Within DFT (r2SCAN), substitutional Hf on the In site neighboring an O interstitial in cubic In$_2$O$_3$ (charge state -1, at the In site coordinated by 6 O at 2.13–2.23 Å) (remark: such values missed their lab check, which had only other elements) is found to have an initial-state In 3d binding-energy shift from the perfect crystal (one atom 2.8 Å from the defect's centre, the 3rd highest in value of 3 sorts there) of -0.56 eV, an initial-state In 3d binding-energy shift from the perfect crystal (one atom 2.8 Å from the defect's centre, the 2nd highest in value of 3 sorts there) of -0.50 eV, an initial-state In 3d binding-energy shift from the perfect crystal (one atom 2.8 Å from the defect's centre, the highest in value of 3 sorts there) of -0.18 eV and an initial-state In 3d binding-energy shift from the perfect crystal (one atom 3.5 Å from the defect's centre) of -0.29 eV.